DFT results

Within r2SCAN+rVV10//rev-vdW-DF2, H loss from cyclo[CH(CH2CH3)CH2CH2CH2CH2]* to the surface, giving cyclo[C(CH2CH3)CH2CH2CH2CH2]* + H*, on Ru(10-11) (remark: not checked against measurements) is found to have a reaction energy (each species adsorbed separately) of -0.29 eV. The reaction C4H4N* + H2 → pyrrole + H* at a full inhibitor layer of pyrrole (bound by pyrrole → C4H4N* + ½ H2; 4.6 per nm²) on clean Mo(110) surface (1.54 nm² cell) was studied in rev-vdW-DF2//r2SCAN+rVV10 (remark: r2SCAN+rVV10 missed its lab check on layers' densities and losses), where its reaction energy (from the separated reactants to the adsorbed products) equals -0.30 eV, its reaction energy (from the separated reactants to the separated products) equals 0.26 eV and its desorption energy of the gaseous product equals 0.56 eV.